Sc2O in I41/amd, (112) surface by DFT-r2SCAN -> surface formation energy 1.51 J/m2
Li2CuSn in Fm-3m, (311) surface by DFT-r2SCAN (remark: perhaps lowered by a distortion) -> surface formation energy 0.62 J/m2
Cs4Ca3Cl10 in I4/mmm by DFT-HSE06 -> calculated smallest direct band-gap energy Eg,dir 6.82 eV, calculated fundamental gap including spin–orbit effects 6.63 eV
tetragonal Nb5Ge3 by DFT-r2SCAN -> B0 193 GPa
Mg3AuAl3Ge2 in P-62m by DFT-r2SCAN -> ρ_calc 5.11 g/cc, energy relative to competing phases 32 meV per atom, E_coh 3.32 eV atom⁻¹, N(EF) 0.21 per eV per atom
Ti5Nb5Ge6 in Amm2 by DFT-r2SCAN -> ρ_calc 7.04 g/cc, energy relative to competing phases 61 meV per atom, E_coh 5.54 eV atom⁻¹, N(EF) 0.60 per eV per atom
NbCoRu in I4mm by DFT-r2SCAN -> atomic volume 14.4 Å³/atom
RuSbS in P21/c, start: HSE06 by G₀W₀@HSE06 with spin-orbit coupling -> calculated band gap 1.55 eV